Simulation summary

gold manganese telluride Au4MnTe4 (I-42m, no. 121)
functional: HSE
E_form: -0.2 eV/atom

In2BiS (R-3m)
functional: GGA-PBEsol
E_form: -0.1 eV/atom

Hf4Si2CO (P-3m1, no. 164)
functional: GGA-PBEsol
E_form: -1.1 eV/atom

HfMnAuRh (F-43m)
functional: r²SCAN
E_form: -0.6 eV/atom

ordered Mg0.5Zn0.5S0.25Se0.75 (P-421m, no. 113)
functional: r²SCAN
E_form: -1.2 eV/atom

lead copper oxide PbCuO2 (Cmmm, no. 65)
functional: SevenNet-l3i5 (machine-learned potential)
E_form: -0.7 eV/atom

PtSeS (P2/m), P2/m order with 67% unlike pairs
functional: rev-vdW-DF2
E_form: -0.4 eV/atom

ordered Sc2GeTe0.25Se0.75 (R-3m, no. 166)
functional: PET-OMat-S (machine-learned potential)
E_form: -1.2 eV/atom

Hf2Ir2Co2InPb (P-4m2, no. 115)
functional: OFR2
remark: doubtful: it includes the strain energy of another functional's geometry
E_form: -0.4 eV/atom

V-Co compound V2Co3 (Cmcm, no. 63)
functional: r²SCAN
E_form: 0.0 eV/atom

ordered Sr2Sn0.5Ge0.5O4 (Cmmm, no. 65)
functional: GGA-PBEsol
E_form: -2.5 eV/atom

Hf2Si (dihafnium silicide) (I4/mcm, no. 140)
functional: GGA-PBEsol
E_form: -0.8 eV/atom
measured: formation enthalpy = -190 kJ/mol (298 K)